| compound | system | functional | remark | 0 K thermochemical limit for the reaction [eV] |
|---|---|---|---|---|
| the gas-phase ion-pair formation e⁻ + RuCl3(OH) → RuCl2(OH)⁺ + Cl⁻ + e⁻ | - | PBE0-D3(BJ)//ωB97X-D3(BJ) | not checked against measurements | 8.07 |
| the gas-phase ion-pair formation e⁻ + Si(OH)2(OEt)2 → Si(OH)(OEt)2⁺ + OH⁻ + e⁻ | - | ωB97M-V//ωB97X-D3(BJ) | not checked against measurements | 10.17 |
| dissociative electron attachment to gas-phase MoO2Cl(OH) producing MoO2Cl⁻ and OH | - | CCSD(T)//ωB97X-D3(BJ) | not checked against measurements; some of this molecule's thresholds have a large triples correction; a ground state's spin is unsure | 2.19 |
| gas-phase dissociative ionization e⁻ + Hf(NMe2)2(OH)2 → Hf(NMe2)(OH)2 + NMe2⁺ + 2 e⁻ | - | ωB97M-V//ωB97X-D3(BJ) | not checked against measurements; a ground state's spin is unsure; the ion is taken intact, though it has a lower isomer | 12.80 |
| the gas-phase ion-pair formation e⁻ + Te(SiMe3) → Te⁻ + SiMe3⁺ + e⁻ | - | r2SCAN-D4//ωB97X-D3(BJ) | not checked against measurements | 7.20 |
| gas-phase dissociative electron attachment e⁻ + nPrNH2 → nPr⁻ + NH2 | parent molecule: propylamine | r2SCAN-D4//ωB97X-D3(BJ) | not checked against measurements | 3.46 |
| gas-phase dissociative ionization e⁻ + CH2NMe2 → CH3N(CH)CH3⁺ + H + 2 e⁻ | parent molecule: dimethylaminomethyl radical | CCSD(T)//ωB97X-D3(BJ) | not checked against measurements | 10.43 |
| AlI3-loss channel in gas-phase electron ionization of (AlI3)2 yielding AlI3⁺ and 2 electrons | - | PBE0-D3(BJ)//ωB97X-D3(BJ) | not checked against measurements | 10.45 |